According to optB88-vdW//rev-vdW-DF2, Ru(CH₂CHCHCH₂)(CO)₃* → Ru(CH₂CHCHCH)(CO)₃* + H* on Ru(0001) (remark: the same calculation in rev-vdW-DF2 missed its lab check; a ligand is bound by another atom than usual) has an activation barrier relative to the adsorbed reactant of 0.34 eV.
At the optB88-vdW//rev-vdW-DF2 level, the dissociation of adsorbed OH into adsorbed H and O on Rh(100) (remark: the same calculation in rev-vdW-DF2 missed its lab check) shows an activation barrier relative to the adsorbed reactant of 0.92 eV.
According to rev-vdW-DF2, the loss of one H atom from adsorbed H₂O to the Mo(321) surface, leaving OH* and H*, at a C₆H₆ precoverage of 1.2 per nm² (surface cell area 1.67 nm²) (remark: this method missed its lab check on clean surfaces' barriers) has an activation barrier relative to the adsorbed reactant of 0.45 eV and a reverse activation barrier from the separately adsorbed products of 2.09 eV.